Computed values

monoclinic Au2In2S3Se (C2) | PET-MAD-S 1.6 (machine-learned potential) (remark: without LO-TO splitting) | highest zone-center phonon frequency: 335 cm-1